First-principles data

At the r2SCAN level, a Zn atom (bonded to 4 O at 1.91 to 2.03 Å) (the highest in coupling of 3 such) in amorphous In-Zn oxide (In:Zn = 1:5) (defect-free, quenched sample 4) (remark: such values missed their lab check; a learned potential made the glass) shows a quadrupole coupling C_Q of ⁶⁷Zn of 25.9 MHz and a field-gradient asymmetry η of 0.74.
According to r2SCAN with HSE06 band edges + a polaron self-interaction correction, a Ba atom occupying an Al lattice site in ordered Ga0.875Al0.125As (F-43m, no. 216) (alloy with ordered site occupancies, growth conditions best suited to forming the defect, μ_Ba − μ_Ba(elemental) = -2.64 eV, μ_Al − μ_Al(elemental) = -1.1 eV) (remark: not converged with the cell's size; not checked against measurements) has a formation energy with Fermi level at valence band top (charge 0) of 3.59 eV and a formation energy with Fermi level in mid gap of 3.59 eV.
At the HSE06 on r2SCAN geometries level, a Zn atom (neighbours O at 1.93, 1.96 and 2.11 Å; H at 1.70 Å; nearest metal Zn at 2.62 Å; 1.7 Å from the defect) at interstitial H (charge -1; as H on metal; nearest metals Zn at 1.7 Å, Zn at 1.7 Å, Zn at 2.1 Å, In at 3.4 Å and Zn at 3.5 Å) in amorphous In-Zn oxide (In:Zn = 1:1) (remark: such values missed their lab check; a learned potential made the glass; usually not the lowest form at this charge; includes a lasting rearrangement of the glass; the sign means little, as η is near 1) shows a quadrupole coupling C_Q of ⁶⁷Zn of 14.3 MHz and a field-gradient asymmetry η of 0.94.
At the r2SCAN level, an In atom (bonded to 4 O; to 5 O without the defect; 2.69 Å from the defect) at an O vacancy holding one H (charge +1; as H on metal; the missing O was bonded to 2 In and 1 Ga; nearest metals Ga at 2.0 Å, In at 2.3 Å, In at 2.7 Å, Zn at 3.7 Å and Ga at 3.8 Å) in amorphous indium gallium zinc oxide with an atomic ratio of In:Ga:Zn = 10:1:1 (remark: not checked against measurements; a learned potential made the glass; without the cell's charged background, about 0.2 eV higher per unit of positive charge; with the core hole its sign may differ) shows an initial-state In 1s binding-energy shift (relative to its element's mean in the defect-free film) of 0.38 eV and an initial-state In 1s binding-energy shift (relative to the same atom without the defect) of 0.30 eV.
According to r2SCAN+rVV10, the reaction NH3 → NH2* + H* (dissociative adsorption) on bare anatase TiO2(101) (1.16 nm² cell) has a change in the cell's outward dipole (with the products adsorbed, from the surface before the step) of 0.31 e Å.
According to ωB97M-V//r2SCAN+rVV10, the etch step HCl(g) → Cl (on 1 Ga) + H (on 1 P) (HCl splitting its H-Cl bond, starting over Ga and P) on clean GaP(110) slab (cell area 1.25 nm²) (remark: not checked against measurements) has an adsorption energy before reaction (negative if bound) of -0.37 eV, a reaction energy (from the separated reactants to the product) of -1.37 eV and an energy of the same dissociation (from the separated reactants to its lowest product found, which may be bonded otherwise than in the equation) of -1.59 eV.
At the harmonic transition-state theory on optB88-vdW//rev-vdW-DF2 level, the reaction Al(C2H5)(dmap)* → Al(C2H5)* + dmap* on Al/Cu-terminated η2-CuAl(001) (axes b < c < a) (dmap: 1-dimethylamino-2-propoxide) (remark: the same calculation in rev-vdW-DF2 missed its lab check on barriers; DFT didn't follow the whole path) shows a log10 of the forward rate constant in s⁻¹ (200 °C) of 3.0, a log10 of the forward rate constant in s⁻¹ (300 °C) of 4.7, a log10 of the forward rate constant in s⁻¹ (400 °C) of 6.0 and a log10 of the backward rate constant in s⁻¹ (300 °C, per site at unit coverages) of 6.8.
At the LAK on r2SCAN geometries level, an In atom (neighbours O at 2.03, 2.05, 2.07 and 2.07 Å; nearest metal Zn at 3.27 Å; 2.26 Å from the defect) at an O vacancy (charge +2; the missing O was bonded to 2 In, 1 Ga and 1 Zn; nearest metals Ga at 2.1 Å, In at 2.3 Å, Zn at 2.6 Å, In at 3.1 Å and Zn at 3.3 Å) in amorphous indium gallium zinc oxide with an atomic ratio of In:Ga:Zn = 1:2:1 (remark: such values missed their lab check, which had only other elements; a learned potential made the glass) shows a quadrupole coupling C_Q of ¹¹⁵In of -179 MHz and a field-gradient asymmetry η of 0.27.
At the r2SCAN molecular dynamics level, the recoil ejection of Pt from the surface of bare (100) face of Pt (7.418 eV of kinetic energy imparted along the outward normal to the outermost Pt, bound to the surface by 8 Pt–Pt bonds, 1.23 nm² supercell at 0 K, one MD run) shows a greatest force pulling the Pt back of 2.76 eV/Å, a rise of the Pt at the greatest force of 1.82 Å, an angle of its flight from the normal (as the Pt comes clear) of 2 degrees, a kinetic energy of its lateral motion (as the Pt comes clear) of 0.00 eV, a kinetic energy of the slab (as the Pt comes clear) of 0.65 eV and a largest displacement in the slab (as the Pt comes clear) of 0.29 Å.
According to r2SCAN, Sb migration by the interstitial mechanism in ZrB2 (P6/mmm) has a magnetic moment of Sb (at the transition state) of 0 μB, a relaxation volume (at the transition state) of 37.8 Å³, a shortest Sb-B distance (at the transition state) of 2.23 Å and a shortest Sb-Zr distance (at the transition state) of 2.62 Å.
According to r2SCAN+rVV10 on rev-vdW-DF2 geometries, an ordered monolayer of the alcohol C4H10O (R-OH → RO* + ½ H2, R = butyl) on unmodified rhodium (111) (areal density 5.36 nm⁻², 1-molecule supercell) (remark: not checked against measurements) has a reaction energy per molecule (from the uncoated surface and the gas, negative if favourable) of -0.61 eV and a work function of the uncoated surface of 5.25 eV.
At the harmonic transition-state theory on optB88-vdW//rev-vdW-DF2 level, O abstraction from N2O* forming N2* and O* on Ir(111) functionalized with 3.1 acac per nm² (1.61 nm² cell, acac: acetylacetonate) (remark: the same calculation in rev-vdW-DF2 missed its lab check on clean surfaces' barriers; the layer has a lower arrangement that the search missed; the search may have missed a lower arrangement of the layer) shows a log10 of the reaction probability per collision from the gas (300 °C, if the layer doesn't block it) of 0.0.
According to PBEsol, cubic zinc blende AlN with P replacing 4.17% of the anions (variable-cell relaxation to zero stress, Al48P2N46 supercell) (remark: not checked against measurements) has a lattice constant a of 4.420 Å.
At the r2SCAN level, one excess Ge atom in molybdenum mononitride (Pnma, no. 62) (N-site kick-out, with the displaced N kept in the cell) shows a Bader charge of Ge of -0.55 e, a magnetic moment of Ge of 0 μB, a relaxation volume of 22.0 Å³, a shortest Ge-Mo distance of 2.37 Å and a shortest Ge-N distance of 2.68 Å.
According to transition-state theory with Eckart tunneling on ωB97M-V//ωB97X-D3(BJ), the gas-phase reaction SiH2I2 + H2O2 → SiH2IOOH + HI (remark: this method missed its lab check on rates; part of the path wasn't followed, so the barrier may be higher) has a log10 of the reaction probability per collision (100 °C, high-pressure limit) of -12.8, a log10 of the reaction probability per collision (200 °C, high-pressure limit) of -11.1, a log10 of the reaction probability per collision (300 °C, high-pressure limit) of -10.0 and a log10 of the reaction probability per collision (400 °C, high-pressure limit) of -9.2.
According to HSE06, La on Mg's site in Mg3CdTe4 (P-43m) (an ordered alloy, with the pure elements as reservoirs) (remark: a hybrid suits this metal reservoir poorly; not checked against measurements) has a formation energy with Fermi level in mid gap of -0.76 eV, a most stable charge with Fermi level in mid gap of 1 e and a formation energy with Fermi level at valence band top (charge +1) of -2.13 eV.
At the G0W0@ωB97X-D3(BJ)//ωB97X-D3(BJ) level, gaseous [AlMe2Cl]2 (name: chlorodimethylaluminium dimer) shows a binding energy of occupied level 1 (counted from the highest, with levels of like energy grouped) of 10.1 eV.
According to ωB97M-V/C-PCM//B3LYP-D4, the Si-H cleavage reaction between the NH2O⁻ anion and the native oxide layer on Si in aqueous media (cluster model: Si(OSiH3)(SiH3)2-H) (1 M etchant, 3 more waters treated explicitly, associative channel) (remark: this method missed its lab check; the change with temperature is unreliable) has a log10 of the Eyring rate per bond in s⁻¹ (80 °C, 1 mol/L of etchant) of 1.4.
At the DD-RSH-CAM level, a vanadium atom occupying a Sb lattice site in BiSbTe3 (P2/m, no. 10) (chemically ordered alloy) (remark: this charge state isn't settled) shows a distance from the V atom to its nearest neighbour, Te (charge -1) of 2.94 Å and a displacement of the V atom from the lattice site (charge -1) of 0.18 Å.
According to B3LYP-D4/C-PCM, the second transition state in the aqueous oxidation of the Si-Si bond of Si(SiH3)(OH)2-SiH3 (a cluster model of silicon) by H2O2 (2 further explicit waters, etchant at 1 mol/L, multistep oxidation; at this point: H transfer) has a Si-Si distance (bond to the leaving group) of 2.372 Å and a magnitude of the imaginary frequency of 522 cm-1.
According to r2SCAN+rVV10, the reaction O-H* + O-AlMe2* → (O)2AlMe* + CH4 (later ligand exchange; following O-H* + AlMe3 → O-AlMe2* + CH4; the grafted Al is bonded to one O and one OH of the surface) on hydroxylated m-HfO2(-111) (2.3 terminal OH nm⁻², 2.3 bridging OH nm⁻²) (simulation cell of area 1.31 nm²) (remark: this method missed its lab check on barriers) has an activation barrier of 1.31 eV and a reverse barrier (from the adsorbed products) of 1.19 eV.
According to ωB97X-D3(BJ), the gas-phase protolysis of the zirconium complex Zr(N(CH3)2)4 by HCOOH to give Zr(N(CH3)2)3(HCOO) + HN(CH3)2 has a Zr-N distance (reacting bond in the first reactant) of 2.05 Å, a Zr-N Mayer bond order (reacting bond in the first reactant) of 0.90, a Hirshfeld charge on the Zr in the first reactant of 0.67 e, a H-O distance (reacting bond in the second reactant) of 0.97 Å and a H-O Mayer bond order (reacting bond in the second reactant) of 0.95.
At the HSE06 level, W on La's site in cubic La2O3 (Ia-3) (on the 24d site with 6 O neighbours at a mean 2.45 Å) (remark: spin-orbit coupling matters here, and is left out; less sure for a partly filled d or f shell; r2SCAN misplaces the host's 4f levels; a charge may not be stable; the host's gap may be too narrow) shows a transition level above valence band (+3/+2) of 3.27 eV, a transition level below conduction band (+3/+2) of 1.68 eV, a transition level above valence band (+2/+1) of 3.51 eV, a transition level below conduction band (+2/+1) of 1.43 eV, a transition level above valence band (-1/-2) of 4.76 eV and a transition level below conduction band (-1/-2) of 0.18 eV.
At the HSE06 level, S on O's site next to Sn on Si's site in alpha-quartz SiO2 (P3221) (charge -1, spin 1/2, about C1 symmetry, nucleus: Sn with 3 O at 1.98 to 2.01 Å and 1 S at 2.49 Å, part of the defect and with the most spin) (remark: the isotropic part lacks core polarization) shows a principal ¹¹⁹Sn hyperfine value (smallest in size) of -12690 MHz, a principal ¹¹⁹Sn hyperfine value (middle in size) of -12770 MHz and a principal ¹¹⁹Sn hyperfine value (largest in size) of -13275 MHz.
According to r2SCAN+rVV10, one Pt atom on free-standing pristine monolayer 1H-MoS2, at 6% biaxial tension (remark: this method missed its lab check) has a binding energy (at its deepest site, against the free atom, positive if bound) of 3.54 eV, an energy relative to the free atom (at the transition state for passing through) of -2.46 eV, an energy relative to bulk Pt (at its deepest site) of 2.57 eV and an energy relative to bulk Pt (at the transition state for passing through) of 3.65 eV.
At the RPBE on r2SCAN+rVV10 geometries level, Pb adatom on a free-standing h-BN monolayer with a 21.8° 5-7 grain boundary with N-N bonds (remark: not checked against measurements) shows a barrier to pass through the sheet from where it lands (from above) of 5.05 eV and a barrier to pass through the sheet from where it lands (from below) of 5.07 eV.
At the harmonic transition-state theory on rev-vdW-DF2 level, the reaction Ti(N(CH3)2)3(Cp)* + H* → Ti(N(CH3)2)2(Cp)* + HN(CH3)2* on Si/Ti-terminated C54-TiSi2(131) (axes a < b < c) (remark: this method missed its lab check on barriers; an adsorbate's ring lies on the surface, and has nearly left its metal; only an estimate, as no saddle converged) shows a log10 of the forward rate constant in s⁻¹ (200 °C, per site at unit coverages) of 2.5, a log10 of the forward rate constant in s⁻¹ (300 °C, per site at unit coverages) of 4.3 and a log10 of the forward rate constant in s⁻¹ (400 °C, per site at unit coverages) of 5.5.
According to LAK on r2SCAN geometries, a Zn atom (bonded to 4 O and 1 H; to 4 O without the defect; 1.83 Å from the defect) at interstitial H (charge -1; as H on metal; nearest metals Zn at 1.7 Å, Zn at 1.8 Å, In at 3.0 Å, Ga at 3.0 Å and In at 3.2 Å) in amorphous In-Ga-Zn oxide (In:Ga:Zn = 2:1:2) (remark: such values missed their lab check; a learned potential made the glass; usually not the lowest form at this charge) has a quadrupole coupling C_Q of ⁶⁷Zn of -19.1 MHz.
At the harmonic transition-state theory on r2SCAN+rVV10//rev-vdW-DF2 level, Co(CO)4_ad → Co(CO)3_ad + CO_ad on Cl-precovered CoSi2(111) (Si-term., 8.1 Cl_ad/nm²) (A = 1.12 nm²) (remark: the same calculation in rev-vdW-DF2 missed its lab check on clean surfaces' barriers; the surface itself rearranges; may be too fast, as any rise to the separated fragments isn't counted) shows a log10 of the forward rate constant in s⁻¹ (200 °C) of 3.4, a log10 of the forward rate constant in s⁻¹ (300 °C) of 5.2, a log10 of the forward rate constant in s⁻¹ (400 °C) of 6.5 and a log10 of the reaction probability per collision from the gas (300 °C, if the layer doesn't block it) of -8.6.
According to PBE0-D3(BJ)/SMD//B3LYP-D4, the aqueous oxidation of the Si-H bond of Si(SiH3)3-H (a cluster model of silicon) by HO2⁻ (2 further explicit waters, etchant at 1 mol/L, multistep oxidation) (remark: this method missed its lab check) has a Gibbs energy barrier at 25 °C (largest rise from the reactants or any minimum reached first) of 81.4 kJ/mol and a log10 of the Eyring rate per bond in s⁻¹ (25 °C, 1 mol/L of etchant) of -1.5.
According to binary-encounter-Bethe (BEB) theory on G0W0 levels//ωB97X-D3(BJ), gaseous W(CO)4(OH2) (name: aquatetracarbonyltungsten) (remark: not checked against measurements) has a peak total electron-impact ionization cross section of 22.1 Å² and an electron energy at the peak of the ionization cross section of 81 eV.
At the r2SCAN level, an H atom (neighbours Zn at 1.76 Å (which has 3 O), Zn at 1.79 Å (4 O); nearest O at 2.83 and 2.84 Å) at an O vacancy holding one H (charge +1; as H on metal; the missing O was bonded to 2 In and 2 Zn; nearest metals Zn at 1.7 Å, Zn at 1.8 Å, In at 2.5 Å, In at 2.7 Å and Zn at 3.6 Å) in amorphous In-Ga-Zn oxide (In:Ga:Zn = 3:1:1) (remark: such values missed their lab check, which had only other elements; a learned potential made the glass) shows a quadrupole coupling C_Q of ²H of 0.049 MHz and a field-gradient asymmetry η of 0.32.